Crystal	Case	Functional	Remark	Result
(111)-oriented polar orthorhombic HfO$_{2}$ (space group Pca2_1) between short-circuited (0001)-oriented ruthenium electrodes	6 cation planes thick, hcp Ru strained to fit the film, abrupt single-domain model, polarization counted from cubic fluorite, polarized from bottom to top, with one O vacancy just above cation plane 5 from the bottom (by its place in the cubic fluorite), on a site that is fourfold in the bulk, one per 45 Å², neutral cell, planes counted from the interface that the polarization points away from	r2SCAN+rVV10	not checked against measurements	defect-induced band-edge shift in cation plane 1 (referenced to E$_{F}$) -0.10 eV; defect-induced band-edge shift in cation plane 2 (referenced to E$_{F}$) -0.28 eV; defect-induced band-edge shift in cation plane 3 (referenced to E$_{F}$) -0.49 eV; defect-induced band-edge shift in cation plane 4 (referenced to E$_{F}$) -0.73 eV; defect-induced band-edge shift in cation plane 5 (referenced to E$_{F}$) -0.53 eV; defect-induced band-edge shift in cation plane 6 (referenced to E$_{F}$) -0.16 eV
the reaction N2H4* → 2 NH2* on Mo(110) precovered with 1.8 CH2CHCHCH2 per nm²	1.12 nm² cell	harmonic transition-state theory on rev-vdW-DF2	this method missed its lab check on clean surfaces' barriers; the layer has a lower arrangement that the search missed	log10 k$_{fwd}$ (s⁻¹) at 200 °C 10.8; log10 k$_{fwd}$ (s⁻¹) at 300 °C 11.2; log10 k$_{fwd}$ (s⁻¹) at 400 °C 11.5; lg(k$_{rev}$/s⁻¹) at 300 °C, site-normalised, unit coverages -16.4
amorphous In-Ga-Zn oxide (In:Ga:Zn = 2:3:1)	O atom (bonded to 2 Ga and 1 Zn; 2.97 Å from the defect) at an O vacancy holding one H (charge +1; as H on metal; the missing O was bonded to 2 Ga and 1 Zn; nearest metals Ga at 1.7 Å, Ga at 1.7 Å, Zn at 2.6 Å, Ga at 3.5 Å and Zn at 3.5 Å)	r2SCAN	not checked against measurements; a learned potential made the glass; includes a lasting rearrangement of the glass; without the cell's charged background, about 0.2 eV higher per unit of positive charge; with the core hole its sign may differ	initial-state ΔBE(O 1s) vs. the O mean in the defect-free film 0.44 eV; O 1s binding energy shift in the initial-state approximation, relative to the same atom without the defect -0.14 eV
α-cristobalite SiO$_{2}$(101) at a hydroxyl coverage of 4.9 nm⁻² (one OH per silanol Si)	reaction O-Y(MeCp)2* + H2O → O-Y(MeCp)(OH)* + MeCpH (co-reactant's ligand exchange; following O-H* + Y(MeCp)3 → O-Y(MeCp)2* + MeCpH; the grafted Y is bonded to one O and one OH of the surface), simulation box cross-sectional area: 1.63 nm2	rev-vdW-DF2//r2SCAN+rVV10	r2SCAN+rVV10 missed its lab check on barriers	activation energy from the adsorbed state 0.74 eV; E$_{TS}$ relative to the separated reactants -0.18 eV; transition-state energy relative to the adsorbed products 0.28 eV